{"compound": "periclase (MgO)", "system": "defect pair of lithium incorporated on the magnesium sublattice and lithium incorporated on the magnesium sublattice (Li_Mg–Li_Mg), charge 0, spin 1, about D2h symmetry, nucleus: Mg with 6 O at 2.04 to 2.12 Å, 2.1 Å from the atom with the most spin, mean of 4 alike", "method": "HSE06 hybrid DFT", "remark": "HSE06, which gave the structure, may spread the hole too far; the isotropic part lacks core polarization", "isotropic ²⁵Mg hyperfine coupling a [MHz]": 2.09, "axial ²⁵Mg hyperfine coupling b (A∥ = a + 2b) [MHz]": -0.30}
{"compound": "4H-SiC", "system": "defect pair of magnesium incorporated on the silicon sublattice and silicon on the carbon site (Mg_Si–Si_C), 4H polytype, charge +3, spin 1/2, on the quasi-cubic site of C and the quasi-cubic site of Si, about Cs symmetry, nucleus: Mg with 3 C at 2.15 to 2.52 Å and 3 Si at 2.37 to 2.39 Å, part of the defect, 2.37 Å from the atom with the most spin", "method": "PBEsol on HSE06 geometries", "remark": "the isotropic part lacks core polarization", "isotropic ²⁵Mg hyperfine coupling a [MHz]": -3.12, "axial ²⁵Mg hyperfine coupling b (A∥ = a + 2b) [MHz]": -3.86}